diamond (C), substitutional Zn atom, charge -2 by PBEsol (remark: from a small supercell, whose images affect the defect strongly) → distance between Zn and its 4 nearest C neighbours 1.78 Å, Zn–C bond-stretching stiffness for each of the 4 C atoms closest to Zn 22.7 eV/Å²
4H-CSi, Zn in an interstitial position, 4H polytype, charge +2 by r²SCAN → distance between Zn and its 4 nearest C neighbours 1.95 Å, Zn–C bond-stretching stiffness for each of the 4 C atoms closest to Zn 11.2 eV/Å², distance between Zn and its 6 nearest Si neighbours 2.35 Å, Zn–Si bond-stretching stiffness for each of the 6 Si atoms closest to Zn 7.6 eV/Å²